1. CuN₆O₁₂PbTl₂ in Fmmm, neutral Cu-on-Tl antisite defect (CuTl), 44-atom supercell, elemental reference states: TM (remark: doubtful: it includes the strain energy of another functional's geometry) energy of formation 2.38 eV
2. LaIrAl6 in P4/mmm, neutral Ir vacancy, 32-atom cell, from the pure elements: HSE06 (remark: doubtful: it includes the strain energy of another functional's geometry) energy of formation 3.83 eV
3. Al₈CuMoTa in Cm, neutral Mo-on-Al antisite defect (MoAl) (next to 7 Al, 3 Cu and 2 Mo), 33-atom supercell, elemental reference states: HSE06 (remark: doubtful: it includes the strain energy of another functional's geometry) energy of formation 1.16 eV
4. zirconium monotelluride (ZrTe), neutral missing Zr atom (VZr) in a sheet, Zr-rich limit, 36-atom supercell: PBEsol (remark: doubtful) energy of formation 1.15 eV